Simulation summary

With HSE06 hybrid DFT, we obtain for monoclinic ordered Sc₀.₇₅In₀.₂₅N (C2/m) (-1.5% isotropic strain within the (001) plane) a theoretical bandgap energy of 2.03 eV.
Calculations on trigonal NbW₂MoS₈ (P3m1) (-3% isotropic strain within the (0001) plane) with GFN1-xTB (tight binding) yield a V/N of 16.1 Å^3/atom.